[DFT-LDA] copper(II) sulfide (CuS) in #63: density of electronic states g(E) within roughly 0.4 eV on either side of the Fermi level = 0.296 states/eV per atom
[r2SCAN+SOC] Ti5Nb in #191, Ti_Nb^{0}, Ti-rich limit, 36-atom supercell (remark: doubtful: it includes the strain energy of another functional's geometry): formation energy E_f = 0.0 eV
[GGA-PBE] ScAlN2(110) slab in #123, 8.5-Å-thick slab (remark: doubtful: it includes the strain energy of another functional's geometry): specific surface energy = 0.9 J m⁻²
[GGA-PBEsol] fluorite-type cobalt disilicide(110) slab in #225, 3.8-Å-thick slab: average nearest-neighbor distance = 2.264 angstrom, vertical distance between the film's topmost and bottommost nuclei = 2.015 angstrom, shortest interatomic distance = 2.264 angstrom